DFT results

Within GGA-PBE, Ir3PtGeSi3 (Pm, #6) is found to have a density of 12.79 g/cm³, a mean distance to the nearest neighbour of 2.421 Å, a lattice constant a of 5.548 Å, a lattice constant b of 3.486 Å, a lattice constant c of 6.236 Å and a β of the conventional cell of 90.28 °.
ScInCu2O4 (P2/m, #10) was studied in r2SCAN meta-GGA, where its density equals 5.463 g/cm³, its mean distance to the nearest neighbour equals 1.912 Å, its lattice constant a equals 5.675 Å, its lattice constant b equals 3.268 Å, its lattice constant c equals 6.043 Å and its β of the conventional cell equals 107.9 °.
ZrSnO4 (Cmmm) was studied in GGA-PBEsol, where its density equals 6.052 g/cm³, its mean distance to the nearest neighbour equals 2.080 Å, its lattice constant a equals 6.805 Å, its lattice constant b equals 6.871 Å, its lattice constant c equals 3.215 Å and its mean distance from the Sn site to its 6 nearest neighbours equals 2.082 Å.
Within DFT-LDA, GdBa (Pm-3m, #221) (ε_biax = +2% in the (001) plane) is found to have a density of 6.335 g/cm³, a mean distance to the nearest neighbour of 3.691 Å, a shortest distance from Gd to its first shell of neighbours of 3.691 Å, a longest distance from Gd to its first shell of neighbours of 3.691 Å and a strain normal to the (001) plane of -3.921 %.
Within r2SCAN meta-GGA, In3SrNaP4 (P-43m, #215) (ε_biax = +1% in the (001) plane) is found to have a density of 3.821 g/cm³, a mean distance to the nearest neighbour of 2.664 Å, a shortest distance from Na to its first shell of neighbours of 2.606 Å, a longest distance from Na to its first shell of neighbours of 2.606 Å and a strain normal to the (001) plane of -1.021 %.
CoMn (Amm2, #38) was studied in GGA-PBEsol, where its density equals 9.399 g/cm³, its mean distance to the nearest neighbour equals 2.406 Å, its lattice constant a equals 3.906 Å, its lattice constant b equals 2.442 Å, its lattice constant c equals 4.218 Å and its mean distance from the Co site to its 12 nearest neighbours equals 2.423 Å.
AlLu4LiSe8 (F-43m, #216) (ε_biax = -1.2% in the (110) plane) was studied in GGA-PBEsol, where its density equals 6.513 g/cm³, its mean distance to the nearest neighbour equals 2.528 Å, its shortest distance from Lu to its first shell of neighbours equals 2.698 Å, its longest distance from Lu to its first shell of neighbours equals 2.843 Å and its strain normal to the (110) plane equals 1.177 %.
Within GGA-PBEsol, Mn2Zr Laves phase is found to have a density of 8.076 g/cm³, a mean distance to the nearest neighbour of 2.555 Å, a lattice constant a of 4.857 Å, a lattice constant c of 8.095 Å and a mean distance from the Zr site to its 16 nearest neighbours of 2.897 Å. When it is measured, a = 5.036 Å.
Zr2SiGe (Immm, #71) was studied in r2SCAN meta-GGA, where its density equals 6.234 g/cm³, its mean distance to the nearest neighbour equals 2.732 Å, its lattice constant a equals 3.949 Å, its lattice constant b equals 5.036 Å, its lattice constant c equals 7.586 Å and its mean distance from the Zr site to its 12 nearest neighbours equals 3.030 Å.
VSnGe2 (P-4m2, #115) was studied in GGA-PBEsol, where its density equals 5.163 g/cm³, its mean distance to the nearest neighbour equals 2.488 Å, its lattice constant a equals 4.225 Å, its lattice constant c equals 5.675 Å and its mean distance from the V site to its 4 nearest neighbours equals 2.423 Å.
Within GGA-PBEsol, SbTe4 (P4/mcc, #124) is found to have a density of 6.760 g/cm³, a mean distance to the nearest neighbour of 2.932 Å, a lattice constant a of 6.362 Å, a lattice constant c of 7.672 Å and a mean distance from the Sb site to its 8 nearest neighbours of 3.194 Å.
Within GGA-PBE, MgMn2F6 (P-3m1, #164) (remark: not the ground state) is found to have a density of 3.999 g/cm³, a mean distance to the nearest neighbour of 2.192 Å, a lattice constant a of 3.660 Å, a lattice constant c of 8.882 Å and a mean distance from the Mn site to its 8 nearest neighbours of 2.257 Å.
CaF2-type nickel disilicide was studied in GGA-PBE, where its density equals 4.727 g/cm³, its mean distance to the nearest neighbour equals 2.358 Å, its lattice constant a equals 5.445 Å and its mean distance from the Ni site to its 8 nearest neighbours equals 2.358 Å. When it is measured, the density is 4.859 g/cm³ (C1, X-ray) and a = 5.41 Å (C1 (CaF2 type)).
Hg2MoO4 (mercurous molybdate) (I4/mmm, #139) was studied in GGA-PBE, where its density equals 8.716 g/cm³, its mean distance to the nearest neighbour equals 2.142 Å, its lattice constant a equals 3.794 Å, its lattice constant c equals 14.85 Å and its mean distance from the Mo site to its 4 nearest neighbours equals 1.897 Å.
Within GGA-PBE, B2 CoTi (Pm-3m) is found to have a density of 6.671 g/cm³, a mean distance to the nearest neighbour of 2.585 Å, a lattice constant a of 2.985 Å and a mean distance from the Ti site to its 8 nearest neighbours of 2.585 Å. As measured, it has a = 2.996 Å (CsCl type (B2)).
Within GGA-PBE, Sn2SrCaO6 (Pmm2, #25) is found to have a density of 5.546 g/cm³, a mean distance to the nearest neighbour of 2.156 Å, a lattice constant a of 4.090 Å, a lattice constant b of 8.170 Å, a lattice constant c of 4.132 Å and a mean distance from the Sn site to its 6 nearest neighbours of 2.057 Å.